Computed values

| Compound | Case | Method | Remark | Hf 4f7/2 BE (vs. E_vac of the adsorbate-free surface, one-point calibration to experiment) [eV] |
|---|---|---|---|---|
| hydroxylated monoclinic HfO2(001), with 7.6 bridging OH per nm² | Hf atom (in C2H6HfN; bonded to N, and to 4 O of the surface) of the adsorbed product of the step O-H* + (O)2Hf(NMe2)2* → (O)3Hf(NMe2)* + HNMe2 (earlier: Hf(NMe2)4 binds at O-H and loses NMe2 as HNMe2, then the grafted group loses NMe2 as HNMe2 to another O-H), coverage 0.95 per nm² | PBEsol ΔSCF on r2SCAN+rVV10 geometries | its lab check passed, but had no case like this; its calibration, in a metal, may not carry over; the product may have lower forms; less sure for a transition metal in a compound | 20.14 |